Q: What does r2SCAN with HSE06 band edges give for Bi on Li's site in ferroelectric LiNbO3 (R3c) (remark: a further charge may be stable)?
A: The upper limit of the stable charge-state range is 4 e and the lower limit of the stable charge states is 2 e.

Task: estimate the DD-RSH-CAM result for interstitial B in InAlP2 (P-4m2) (remark: a lower state may be missing; a charge may not be stable; this method missed its lab check).
Answer: donor level (0/+1) above Ev 1.56 eV, donor level (0/+1) below Ec 0.81 eV, acceptor level (-1/0) above Ev 1.74 eV and acceptor level (-1/0) below Ec 0.63 eV

Task: estimate the LAK on r2SCAN geometries result for an In atom (bonded to 5 O and 1 H; to 6 O without the defect; 2.06 Å from the defect) at an O vacancy holding two H (charge 0; as two H on metals; the missing O was bonded to 1 In and 2 Ga; nearest metals Ga at 1.9 Å, Ga at 2.0 Å, In at 2.5 Å, In at 3.1 Å and In at 3.3 Å) in amorphous In-Ga oxide (In:Ga = 2:1) (remark: such values missed their lab check, which had only other elements; a learned potential made the glass).
Answer: nuclear quadrupole interaction constant C_Q(¹¹⁵In) 100 MHz

Q: What does RPBE ΔSCF on r2SCAN+rVV10 geometries give for a Mo atom (bonded to 6 C) of intact adsorbed Mo(CO)6 on bare Cu(100) (coverage 0.99 per nm²) (remark: not checked against measurements; at best metastable, as a reacted form is lower; less sure for a transition metal in a compound)?
A: The Mo 3d5/2 core-level shift vs. Mo bonded to 6 C in gaseous molybdenum hexacarbonyl (adsorbate-free surface work function added) is -1.89 eV.

Task: estimate the r2SCAN on HSE06 geometries result for Sc on Hf's site next to interstitial H in monoclinic HfO2 (P21/c) (charge +1, spin 1/2, about C1 symmetry, nucleus: Hf with 7 O at 2.02 to 2.26 Å, 2.15 Å from the atom with the most spin) (remark: the isotropic part lacks core polarization).
Answer: isotropic component of the ¹⁷⁷Hf hyperfine tensor -18.2 MHz and axial part (A∥ − A_iso)/2 of the ¹⁷⁷Hf hyperfine tensor -0.60 MHz

Task: estimate the LDA result for cerium-doped ZrO2 in the polar Pca2_1 phase, Ce on 12.5% of cation sites (Zr28Ce4O64 SQS (one configuration), (111) film strained biaxially by 0%, collective polarization reversal with role reversal of polar and spacer layers) (remark: the same calculation in r2SCAN+rVV10 missed its lab check; real films switch at far lower fields).
Answer: forward intrinsic coercive field (maximum-slope estimate from the switching path) 6.8 MV/cm and theoretical intrinsic coercivity from the steepest slope of the polarization-reversal path, backward 6.7 MV/cm

Task: estimate the ωB97X-D3(BJ) result for the prereaction complex for the ligand exchange InCl3(g) + SiH(CH3)3(g) → InHCl2(g) + SiCl(CH3)3(g) (2S+1 = 1).
Answer: separation of the silicon and chlorine atoms between which the reaction forms a bond 3.83 angstrom and bond order (Mayer) of the Si–Cl bond formed on going from reactants to products 0.02

Task: estimate the rev-vdW-DF2 result for splitting of chemisorbed AlCl2 into adsorbed AlCl and a chlorine adatom on Al-terminated NiAl(100).
Answer: dTS(Al-Cl), breaking bond 3.02 angstrom, abs(ν_imag) at the TS, rigid slab 90 cm^-1, net adsorbate charge at the transition state from Bader analysis -1.11 e and zero-point energy correction to the forward activation energy -0.01 eV